Computed values

We ran PBEsol on HSE06 geometries on the lanthanum-tantalum pair (La_Hf–Ta_Hf) in monoclinic HfO₂ (charge -1, spin 1/2, about C1 symmetry, nucleus: Ta with 7 O at 1.98 to 2.25 Å, part of the defect and with the most spin) (remark: transition-metal guests' couplings missed their lab check; much of the isotropic part may be the PAW potential's error; the PAW potential made test molecules' isotropic parts too large; the orbital term is left out, and may be large; the isotropic part lacks core polarization) and found that its Fermi contact term of the ¹⁸¹Ta hyperfine coupling is -266 MHz.
We ran HSE06 hybrid DFT on La on Zr's site next to Ta on Hf's site in HfZrO4 in Pc (polar orthorhombic phase, Hf and Zr in alternate (001) planes, charge -1, spin 1/2, about C1 symmetry, nucleus: Ta with 7 O at 1.93 to 2.30 Å, part of the defect and with the most spin) (remark: transition-metal guests' couplings missed their lab check; much of the isotropic part may be the PAW potential's error; the PAW potential made test molecules' isotropic parts too large; the orbital term is left out, and may be large; the isotropic part lacks core polarization; in a test radical the isotropic part was over 25% off the all-electron value) and found that its Fermi contact term of the ¹⁸¹Ta hyperfine coupling is -471 MHz.
We ran DD-PBE0 on HSE06 geometries on the carbon-tantalum pair (C_O–Ta_Zr) in monoclinic ZrO₂ in P2₁/c (charge 0, spin 1/2, on the O site with 4 Zr at a mean 2.21 Å, about C1 symmetry, nucleus: Ta with 6 O at 1.95 to 2.28 Å and 1 C at 2.04 Å, part of the defect, 2.04 Å from the atom with the most spin) (remark: transition-metal guests' couplings missed their lab check; this charge is never the stable one; the PAW potential made test molecules' isotropic parts too large; the isotropic part lacks core polarization) and found that its Fermi contact term of the ¹⁸¹Ta hyperfine coupling is -63.4 MHz.
We ran DD-PBE0 on HSE06 geometries on interstitial Ta in alpha-Al2O3 in R-3c (charge +1, spin 1, about S6 symmetry, nucleus: Ta with 6 O at 2.15 Å and 2 Al at 2.30 Å, part of the defect and with the most spin) (remark: transition-metal guests' couplings missed their lab check; much of the isotropic part may be the PAW potential's error; the PAW potential made test molecules' isotropic parts too large; the orbital term is left out, and may be large; the isotropic part lacks core polarization) and found that its Fermi contact term of the ¹⁸¹Ta hyperfine coupling is -638 MHz.